Formula	Space group	Case	Method	Result
monoclinic aluminum orthoniobate	-	-1% equibiaxial strain in (001)	PBEsol	energy relative to the unstrained cell 2.904 meV/atom; mean in-plane stress, positive in tension -4.006 GPa
MgZn5S3Se3	P3m1	-1.2% equibiaxial strain in (0001)	OFR2	energy relative to the unstrained cell 3.002 meV/atom; mean in-plane stress, positive in tension -1.677 GPa
CdHgZn2Se4	Cm	under uniaxial strain of +2% in the [100] direction, other dimensions fixed	PBEsol	energy relative to the unstrained cell 2.714 meV/atom; uniaxial stress, positive in tension 1.702 GPa
CdMgZnSSe2	Cc	-0.75% uniaxial strain parallel to [010]	MACE-MPA-0 (machine-learned potential)	energy relative to the unstrained cell 0.235 meV/atom; uniaxial stress, positive in tension -0.394 GPa
TiCo2Ge	Fm-3m	+2% equibiaxial strain in (110)	PET-OMat-S (machine-learned potential)	energy relative to the unstrained cell 9.508 meV/atom; mean in-plane stress, positive in tension 5.848 GPa
Pt7Ni2	P-31m	+0.8% equibiaxial strain in (11-20)	MEAM (force field)	energy relative to the unstrained cell 1.741 meV/atom; mean in-plane stress, positive in tension 2.424 GPa
Ag2HgGeSSe3	Cm	-0.5% biaxial strain in the (001) plane	r2SCAN	energy relative to the unstrained cell 0.179 meV/atom; mean in-plane stress, positive in tension -0.222 GPa
B20 RuGe	P213	+2% uniaxial strain parallel to [111]	PET-OMat-S (machine-learned potential)	energy relative to the unstrained cell 4.288 meV/atom; uniaxial stress, positive in tension 4.570 GPa